First-principles data

We ran DFT-r2SCAN on the (11-20) surface of NiCuSb2 in P-3m1 (8.1 Å film) and found that its mean NN distance is 2.513 angstrom, its separation of the film's two opposite outermost atomic planes is 6.096 angstrom and its minimum interatomic distance is 2.473 angstrom.

When a (010)-oriented Ba₆PtAs₂ surface in C2/m (film 6.9 angstroms in thickness) is calculated with DFT-PBEsol, the mean NN distance is 2.986 angstrom, the separation of the film's two opposite outermost atomic planes is 4.468 angstrom and the minimum interatomic distance is 2.743 angstrom.

When a (101̄1)-oriented Nb₆Mn₇ surface in R3̄m (film 4.1 angstroms in thickness) is calculated with DFT-PBEsol, the mean NN distance is 2.302 angstrom, the separation of the film's two opposite outermost atomic planes is 3.382 angstrom and the minimum interatomic distance is 2.092 angstrom.

When a (100)-oriented Cs₃AgF₄ surface in Immm (film 4.0 angstroms in thickness) is calculated with DFT-HSE06, the mean NN distance is 2.538 angstrom, the separation of the film's two opposite outermost atomic planes is 3.793 angstrom and the minimum interatomic distance is 2.368 angstrom.

When a (110)-oriented Mg₄In₃ surface in Immm (film 7.8 angstroms in thickness) is calculated with DFT-r2SCAN, the mean NN distance is 3.097 angstrom, the separation of the film's two opposite outermost atomic planes is 5.383 angstrom and the minimum interatomic distance is 3.074 angstrom.

We ran DFT-PBEsol on a (112̄0)-oriented RuCo₃ surface in P6̄m2 (film 3.8 angstroms in thickness) and found that its mean NN distance is 2.344 angstrom, its separation of the film's two opposite outermost atomic planes is 2.453 angstrom and its minimum interatomic distance is 2.288 angstrom.

We ran DFT-HSE06 on a (100)-oriented KAg₂SbSe₄ surface in I4̄2m (film 10.5 angstroms in thickness) (remark: doubtful: the cells may differ in a second way, such as a distortion that only some of them made, so their differences needn't come from the stated change) and found that its mean NN distance is 2.628 angstrom.

We ran r²SCAN+D3(BJ) on a sheet of Li2RuBr6 in P-31m (2 layers) and found that its mean NN distance is 2.533 angstrom, its thickness excluding van der Waals radii is 9.045 angstrom and its mean layer spacing is 6.146 angstrom.

We ran DFT-r2SCAN on the (10-10) surface of ZrPo in P63/mmc (13.0 Å film) and found that its mean NN distance is 3.023 angstrom, its separation of the film's two opposite outermost atomic planes is 13.29 angstrom and its minimum interatomic distance is 3.001 angstrom.

We ran DFT-PBEsol on the (11-20) surface of Y2TeSe in P63/mmc (8.2 Å film) and found that its mean NN distance is 2.819 angstrom, its separation of the film's two opposite outermost atomic planes is 6.582 angstrom and its minimum interatomic distance is 2.718 angstrom.

We ran DFT-r2SCAN on a (110)-oriented Ti₂InGa surface in P4/mmm (film 4.1 angstroms in thickness) and found that its mean NN distance is 2.808 angstrom, its separation of the film's two opposite outermost atomic planes is 2.232 angstrom and its minimum interatomic distance is 2.734 angstrom.

When a (110)-oriented Mn₃Co₅Ni₂ surface in P4/mmm (film 6.9 angstroms in thickness) is calculated with DFT-PBEsol (remark: not the ground state), the mean NN distance is 2.424 angstrom, the separation of the film's two opposite outermost atomic planes is 6.142 angstrom and the minimum interatomic distance is 2.383 angstrom.

We ran DFT-r2SCAN on the (001) surface of Na2Li2IrO4 in C2/m (18.0 Å film) and found that its mean NN distance is 2.006 angstrom, its separation of the film's two opposite outermost atomic planes is 16.32 angstrom and its minimum interatomic distance is 1.824 angstrom.

When a (001)-oriented LaZrCu surface in Cmcm (film 4.9 angstroms in thickness) is calculated with DFT-r2SCAN, the mean NN distance is 2.841 angstrom, the separation of the film's two opposite outermost atomic planes is 2.859 angstrom and the minimum interatomic distance is 2.827 angstrom.

When a two-dimensional (2D) nanosheet of HfZr₂S₃Se₃ in R3 (2 layers thick) is calculated with HSE06+D3, the mean NN distance is 2.582 angstrom, the thickness excluding van der Waals radii is 9.223 angstrom and the mean layer spacing is 6.225 angstrom.

We ran DFT-r2SCAN on the (100) surface of TiAlN in I-4m2 (6.2 Å film) and found that its mean NN distance is 2.005 angstrom, its separation of the film's two opposite outermost atomic planes is 5.174 angstrom and its minimum interatomic distance is 1.967 angstrom.

When the (11-20) surface of AuAg in P-6m2 (4.3 Å film) is calculated with DFT-r2SCAN, the mean NN distance is 2.821 angstrom, the separation of the film's two opposite outermost atomic planes is 2.825 angstrom and the minimum interatomic distance is 2.786 angstrom.

We ran DFT-r2SCAN on a (010)-oriented PtAu₄Ag surface in Cmc2₁ (film 7.4 angstroms in thickness) and found that its mean NN distance is 2.805 angstrom and its minimum interatomic distance is 2.765 angstrom.

We ran DFT-r2SCAN on a (110)-oriented IrRhZnGa surface in F4̄3m (film 6.3 angstroms in thickness) and found that its mean NN distance is 2.555 angstrom, its separation of the film's two opposite outermost atomic planes is 4.525 angstrom and its minimum interatomic distance is 2.509 angstrom.

When the (311) surface of L12 Pd3Sn in Pm-3m (6.0 Å film) is calculated with DFT-PBEsol, the mean NN distance is 2.688 angstrom, the separation of the film's two opposite outermost atomic planes is 4.632 angstrom and the minimum interatomic distance is 2.673 angstrom.

We ran r²SCAN+rVV10 on a two-dimensional (2D) nanosheet of PdGeS₃ in Cmc2₁ (1L) and found that its mean NN distance is 2.256 angstrom, its thickness excluding van der Waals radii is 8.408 angstrom, its a-axis lattice constant is 3.452 angstrom and its lattice parameter b is 5.960 angstrom.

We ran r²SCAN+rVV10 on a two-dimensional (2D) nanosheet of Mo₂SeTe₃ in Cm (3 layers thick) and found that its mean NN distance is 2.627 angstrom, its thickness excluding van der Waals radii is 17.71 angstrom and its mean layer spacing is 7.019 angstrom.

When a (010) film of Pt5In (about 12 Å thick, with Ni for the outermost Pt) is calculated with DFT-PBEsol, the mean NN distance is 2.634 angstrom, the thickness excluding van der Waals radii is 9.316 angstrom and the nearest-neighbour distance from a substitution site to the rest of the slab is 2.538 angstrom.

When a (010)-oriented Zr₂CoS₄ surface in Cm (film 3.6 angstroms in thickness) is calculated with DFT-PBEsol, the mean NN distance is 2.279 angstrom, the separation of the film's two opposite outermost atomic planes is 3.942 angstrom and the minimum interatomic distance is 2.159 angstrom.

When a (101̄0)-oriented Hf₂Mn₃Ga surface in P6₃/mmc (film 12.7 angstroms in thickness) is calculated with DFT-r2SCAN, the mean NN distance is 2.609 angstrom, the separation of the film's two opposite outermost atomic planes is 12.65 angstrom and the minimum interatomic distance is 2.369 angstrom.

We ran DFT-r2SCAN on a (010)-oriented IrNiGe₂ surface in Pmc2₁ (film 11.9 angstroms in thickness) and found that its mean NN distance is 2.377 angstrom, its separation of the film's two opposite outermost atomic planes is 10.69 angstrom and its minimum interatomic distance is 2.347 angstrom.

When a (110)-oriented Ti₅CN₄ surface in I4/mmm (film 4.2 angstroms in thickness) is calculated with DFT-r2SCAN, the mean NN distance is 2.049 angstrom, the separation of the film's two opposite outermost atomic planes is 2.253 angstrom and the minimum interatomic distance is 2.025 angstrom.

We ran DFT-PBEsol on the (010) surface of InAlSe2 in P-1 (10.1 Å film) and found that its mean NN distance is 2.533 angstrom, its separation of the film's two opposite outermost atomic planes is 8.464 angstrom and its minimum interatomic distance is 2.386 angstrom.

When a (010)-oriented CdHg₄SSe₄ surface in Imm2 (film 6.5 angstroms in thickness) is calculated with DFT-r2SCAN, the mean NN distance is 2.591 angstrom, the separation of the film's two opposite outermost atomic planes is 4.800 angstrom and the minimum interatomic distance is 2.502 angstrom.

We ran DFT-r2SCAN on a (101̄0)-oriented WRh₅ surface in P6̄2m (film 16.3 angstroms in thickness) and found that its mean NN distance is 2.644 angstrom, its separation of the film's two opposite outermost atomic planes is 14.94 angstrom and its minimum interatomic distance is 2.565 angstrom.

When a (101̄0)-oriented slab of KCoCl₃ (thickness t ≈ 12 Å (ordered-cell indices), Rb substitution at the outermost K sites) is calculated with DFT-PBEsol, the mean NN distance is 2.561 angstrom, the thickness excluding van der Waals radii is 9.647 angstrom and the nearest-neighbour distance from a substitution site to the rest of the slab is 3.216 angstrom.

When the (10-10) surface of Y2Pd6Sb3 in P-62m (13.1 Å film) is calculated with DFT-r2SCAN, the mean NN distance is 2.630 angstrom, the separation of the film's two opposite outermost atomic planes is 12.37 angstrom and the minimum interatomic distance is 2.526 angstrom.